{"formula": "InSiTe3", "sg": "No. 162", "xc": "vdW-DF-cx", "calculated least direct gap [eV]": 0.58}
{"formula": "Mg2RuH6", "sg": "No. 225", "xc": "HSE06", "calculated least direct gap [eV]": 4.54}
{"formula": "RbLa2CuS4", "sg": "Cmcm", "xc": "r2SCAN", "calculated least direct gap [eV]": 1.37}
{"formula": "Cs2TiO3", "sg": "Cmcm", "xc": "HSE06", "calculated least direct gap [eV]": 5.12}